| Compound | Space group | observed | Functional | Modulus of elasticity in shear [GPa] | Young's modulus of elasticity [GPa] |
|---|---|---|---|---|---|
| PtSe | #131 | - | r2SCAN+rVV10 | 23 | 66 |
| Ba3Ir2Ga | #14 | - | DFT-r2SCAN | 13 | 34 |
| Ti5In | #65 | - | DFT-r2SCAN | 51 | 132 |
| AgCuMgSiTe4 | #82 | - | r2SCAN+rVV10 | 18 | 48 |
| Nb8CrRh23 | #123 | - | DFT-r2SCAN | 151 | 380 |
| Rb4RuO4 | C2/m | - | DFT-r2SCAN | 15 | 39 |
| LuZr2N3 | Immm | - | DFT-r2SCAN | 168 | 409 |
| cubic strontium ferrate(IV) | - | - | DFT-r2SCAN | 105 | 257 |
| InAl2N3 | #186 | - | r2SCAN+rVV10 | 92 | 236 |
| PuMoC2 | Pnma | - | DFT-r2SCAN | 126 | 313 |
| RbTiTaO5 | Pnma | - | DFT-r2SCAN | 42 | 108 |
| Fe2Co3Al | #65 | - | DFT-r2SCAN | 123 | 307 |
| Sn2Te3 | R-3m | - | DFT-r2SCAN | 7 | 18 |
| BaMgF4 | Cmc21 | shear modulus 33.18 GPa (orthorhombic, 293 K, Hill average of measured single-crystal constants, ultrasonic pulse) | DFT-r2SCAN | 34 | 86 |
| Hf3CoGe3 | #12 | - | DFT-r2SCAN | 83 | 211 |
| LBO (lithium triborate) | - | - | DFT-r2SCAN | 49 | 125 |
| Ba7Hg31 | #187 | - | DFT-r2SCAN | 9 | 24 |
| La3Ag3Bi4 | #220 | - | DFT-r2SCAN | 33 | 84 |
| BaGa2As2 | #14 | - | DFT-r2SCAN | 27 | 67 |
| RbMo3Te3 | #176 | - | r2SCAN+rVV10 | 21 | 52 |
| LiCu24Al7 | Imm2 | - | DFT-r2SCAN | 52 | 140 |
| vacancy-ordered double perovskite potassium hexachlorotitanate | - | - | r2SCAN+rVV10 | 11 | 27 |
| Sr2MoO4 | #64 | - | r2SCAN+U | 54 | 143 |
| CaMn(CO3)2 | R-3 | - | r2SCAN+rVV10 | 39 | 104 |
| Cd4SiS6 | Cc | - | r2SCAN+rVV10 | 20 | 52 |
| Bi2MgSnO6 | #146 | - | DFT-r2SCAN | 44 | 114 |
| ZrFe4Al8 | #139 | - | DFT-r2SCAN | 95 | 228 |
| AgHg2F3 | #12 | - | r2SCAN+D4 | 11 | 31 |
| Zr2Ni2As3 | #12 | - | DFT-r2SCAN | 59 | 155 |
| B1 manganese(II) oxide | - | shear modulus 68.49 GPa (rock salt, 296 K, Hill average of single-crystal constants, pulse ultrasonics), Young's modulus 173 GPa (cubic, polycrystal, 293 K) | r2SCAN+U | 68 | 179 |
| magnesium dodecaboride (MgB12) | #225 | - | r2SCAN+rVV10 | 178 | 416 |
| Ni20AlB14 | Fm-3m | - | DFT-r2SCAN | 105 | 279 |